Calculated properties

DFT-PBEsol run on rhombohedral ordered Hg0.25Mg0.75S (#160) finished: elastic Debye temperature = 257.0 K
DFT-PBEsol run on TaIr2Ni (P4/mmm) finished: elastic Debye temperature = 402.9 K
DFT-r2SCAN run on Hg3S2Se (Immm) finished: elastic Debye temperature = 163.1 K
DFT-PBEsol run on AlVO4 (C2/m) finished: elastic Debye temperature = 635.6 K